{"formula": "orthorhombic Ge3Si3C4", "sg": "Imm2", "xc": "DFT-LDA", "calculated band gap [eV]": 0.00}
{"formula": "InAlSe2", "sg": "R-3m", "xc": "WC", "calculated band gap [eV]": 0.00}
{"formula": "CrB-type MoB", "case": "+0.8% uniaxial strain along [010]", "xc": "hybrid DFT (HSE06)", "calculated band gap [eV]": 0.00, "expt.": "unstrained MoB (β, Cmcm): band gap 0 eV (metallic, no gap)"}
{"formula": "CuZrF6", "sg": "P-1", "xc": "hybrid DFT (HSE06)", "calculated band gap [eV]": 3.82}
{"formula": "TaMoSi2C4", "sg": "P3m1", "case": "at 4 GPa", "xc": "DFT (PBEsol)", "calculated band gap [eV]": 0.00}
{"formula": "CrMo3C2N2", "sg": "P3m1", "xc": "r²SCAN+rVV10", "calculated band gap [eV]": 0.00}
{"formula": "monoclinic C4H14Br2CoN2O6", "sg": "P21/c", "xc": "HISS", "calculated band gap [eV]": 5.85}
{"formula": "triclinic SrCaMg4Cu4", "sg": "P-1", "xc": "hybrid DFT (HSE06)", "calculated band gap [eV]": 0.00}